Computed values

Within HSE06, NbCu<sub>3</sub>Al<sub>8</sub> (space group C222, orthorhombic) (at 12 GPa) is found to have a density of states within about 0.4 eV of the Fermi level of 0.224 states/eV per atom. Sc<sub>4</sub>CSeS<sub>2</sub> (space group F222, orthorhombic) was studied in r2SCAN+D3(BJ)-ATM, where its density of states within about 0.4 eV of the Fermi level equals 0.357 states/eV per atom and its energy relative to the I4/mmm order equals 18.58 meV/atom. AgAu<sub>5</sub>In<sub>4</sub>Sb<sub>4</sub> (space group P-1, triclinic) (at 3 GPa) was studied in BEEF-vdW, where its density of states within about 0.4 eV of the Fermi level equals 0.382 states/eV per atom. Within HSE06, WFeRu<sub>6</sub> (space group P4/mmm, tetragonal) (remark: not the ground state) is found to have a density of states within about 0.4 eV of the Fermi level of 0.680 states/eV per atom, a spin polarisation near the Fermi level of -17.54 % and a largest spin moment on one atom of 3.561 μB. Within optB88-vdW, Pd<sub>8</sub>Si<sub>2</sub>Bi (space group C2/m, monoclinic) is found to have a density of states within about 0.4 eV of the Fermi level of 0.399 states/eV per atom. NbTa<sub>5</sub>Mo<sub>6</sub> (space group Immm, orthorhombic) was studied in BEEF-vdW, where its density of states within about 0.4 eV of the Fermi level equals 0.761 states/eV per atom. Within r²SCAN, BaPtGe (space group P213) (-3% biaxial strain in the (001) plane, other dimensions held) is found to have a density of states within about 0.4 eV of the Fermi level of 0.266 states/eV per atom, an energy relative to the unstrained cell of 26.64 meV/atom and a mean in-plane stress, positive in tension of -5.644 GPa. Within GGA-PBEsol, Y<sub>2</sub>MnPt<sub>9</sub> (space group I4/mmm, tetragonal) (on the lattice of Sc2MnPt9) is found to have a density of states within about 0.4 eV of the Fermi level of 0.726 states/eV per atom, a spin polarisation near the Fermi level of 21.33 % and a largest spin moment on one atom of 3.746 μB. Sb<sub>3</sub>Se<sub>4</sub> (space group P6<sub>3</sub>/m, hexagonal) was studied in r2SCAN+SOC, where its density of states within about 0.4 eV of the Fermi level equals 0.422 states/eV per atom. Within r²SCAN, NaPb<sub>2</sub>Fe<sub>2</sub>N<sub>3</sub> (space group C2/c, monoclinic) is found to have a density of states within about 0.4 eV of the Fermi level of 0.443 states/eV per atom. Within r²SCAN, HfTaW<sub>6</sub>S<sub>12</sub>Se<sub>4</sub> (space group Imm2, orthorhombic) (at 2 GPa) is found to have a density of states within about 0.4 eV of the Fermi level of 0.169 states/eV per atom. LaCu<sub>7</sub>O<sub>12</sub> (space group Im-3, cubic) was studied in LDA, where its density of states within about 0.4 eV of the Fermi level equals 0.453 states/eV per atom. ordered Ga<sub>1.25</sub>Al<sub>0.75</sub>NAs (space group R3m, rhombohedral) was studied in MS-B86bl, where its density of states within about 0.4 eV of the Fermi level equals 0.064 states/eV per atom. Within r²SCAN, LaScNb<sub>2</sub>Si<sub>2</sub> (space group Ima2, orthorhombic) (on the lattice of LuScNb2Si2) is found to have a density of states within about 0.4 eV of the Fermi level of 0.683 states/eV per atom. Within SG4, Mo<sub>3</sub>Al<sub>2</sub>C (space group P4<sub>1</sub>32, cubic) (+1.6% uniaxial strain along [111], other dimensions held) is found to have a density of states within about 0.4 eV of the Fermi level of 0.686 states/eV per atom. Nb<sub>2</sub>Cu<sub>3</sub>Ti (space group P6<sub>3</sub>/mmc, hexagonal) was studied in GGA-PBEsol, where its density of states within about 0.4 eV of the Fermi level equals 0.844 states/eV per atom. Within TM, BaRuPtO6 (space group P-31c) is found to have a density of states within about 0.4 eV of the Fermi level of 0.356 states/eV per atom, a spin polarisation near the Fermi level of 64.12 % and a largest spin moment on one atom of 1.341 μB. Within GGA-PBEsol, Li<sub>14</sub>MnCuO<sub>9</sub> (space group P3, trigonal) (+1% biaxial strain in the (0001) plane) is found to have a density of states within about 0.4 eV of the Fermi level of 0.395 states/eV per atom, a spin polarisation near the Fermi level of 54.10 %, a largest spin moment on one atom of 3.260 μB, an energy relative to the unstrained cell of 0.716 meV/atom and a mean in-plane stress, positive in tension of 1.432 GPa. Pb<sub>3</sub>Nb<sub>2</sub>TiO<sub>9</sub> (space group P-3m1, trigonal) was studied in WC, where its density of states within about 0.4 eV of the Fermi level equals 0.320 states/eV per atom. W<sub>2</sub>VSnS<sub>8</sub> (space group Imm2, orthorhombic) (-2.25% biaxial strain in the (010) plane, other dimensions held) was studied in rVV10, where its density of states within about 0.4 eV of the Fermi level equals 0.265 states/eV per atom, its spin polarisation near the Fermi level equals 26.28 %, its largest spin moment on one atom equals 1.058 μB, its energy relative to the unstrained cell equals 13.90 meV/atom and its mean in-plane stress, positive in tension equals -5.202 GPa. Sr<sub>3</sub>Cr<sub>2</sub>O<sub>8</sub> (space group R-3m, rhombohedral) was studied in LDA, where its density of states within about 0.4 eV of the Fermi level equals 0.394 states/eV per atom, its spin polarisation near the Fermi level equals 92.13 % and its largest spin moment on one atom equals 0.827 μB. Within HSE06, BaSb<sub>5</sub>O<sub>8</sub> (space group P4/m, tetragonal) is found to have a density of states within about 0.4 eV of the Fermi level of 0.143 states/eV per atom. Within GGA-PBEsol, ZrMnPt<sub>2</sub> (space group Pmmm, orthorhombic) (remark: not the ground state) is found to have a density of states within about 0.4 eV of the Fermi level of 0.850 states/eV per atom and a largest spin moment on one atom of 2.687 μB. Within r²SCAN, CoAg<sub>6</sub>Al (space group P4/mmm, tetragonal) (on the lattice of CoPt6Al) (remark: doubtful) is found to have a density of states within about 0.4 eV of the Fermi level of 0.302 states/eV per atom.